Calculated properties

r²SCAN predicts that Ge3In3Ni5Rh (#25) has a V/N of 16.0 Å³ per atom.
G0W0 with the Bethe-Salpeter equation (from r2SCAN) gives AlCsO2 (#227) a theoretical G0W0+BSE optical gap of 6.76 eV, a lowest direct exciton energy (G0W0+BSE) of 6.77 eV and a theoretical exciton binding energy Eb accounted for in the optical band gap of 0.65 eV.
r2SCAN+rVV10 gives ZrNBr (R-3m) a shear modulus μ of 26 GPa and a Young modulus of 67 GPa.
r²SCAN gives GaN4PZn2 (#82) an enthalpy of formation of -0.59 eV atom⁻¹.
PBEsol gives the (311) surface of CdRh2O4 (Fd-3m) an ionization energy of 4.88 eV.
r²SCAN predicts that a (-111)-oriented surface of Ga7NiO28Si8 (#1) (remark: may be polar) has a specific surface energy of 1.20 J/m².
the study of a defect (r2SCAN, against HSE06's band edges) predicts that an As_i center in cubic O8W2Zr (#198) has a ΔEf of the defect at midgap under optimal growth conditions for its formation of 0.68 eV and a midgap interstitial formation energy E_form relative to the elemental phase of 0.68 eV.
the study of doping limits (r2SCAN, against HSE06's band edges) predicts that KSbSn (#186) has an n-type doping limit below the conduction band minimum of -0.20 eV and a lowest Fermi level attainable by p-type doping, referenced to the VBM of -0.68 eV.
r²SCAN gives Ti4NbSiSb2 (I4/mcm) a V/N of 17.5 Å³ per atom.
r²SCAN predicts that Gd2Se5Sn (#55) has a V/N of 24.5 Å³ per atom.
r²SCAN predicts that a B_i center in BCo (#62) has an interstitial boron binding energy of -2.88 eV, a volume change on inserting one B atom of 9.0 Å3 and a change in total cell magnetisation on addition of one boron atom of 0.00 μB.
r²SCAN predicts that a (01-12)-oriented surface of Chevrel-phase LaMo6Se8 has a vacuum work function of 5.01 eV.